Computed values

Crystal; System; Functional; Remark; Decimal log of the ratio of uptake rates on TiN(100) and on Si3N4 at 150 °C
clean (100) face of TiN versus amorphous Si3N4 carrying 4.3 NH2 and 4.3 NH groups per square nanometer; "initial uptake of tricarbonyl(1,3-cyclohexadiene)ruthenium after the inhibitor pyridine (100 Pa; a layer with a one-molecule gap in each cell wherever it stays), P_prec = 10 Pa"; transition-state theory on rev-vdW-DF2//r2SCAN+rVV10 (no better than guessing on published processes); "this method missed its lab check on sticking probabilities; first steps on ideal surfaces, not a film's selectivity; one patch of a glass that a learned potential made; the slab has a lower form; this approach missed its lab check on selectivity; uptake on TiN(100) may be too low"; -7.3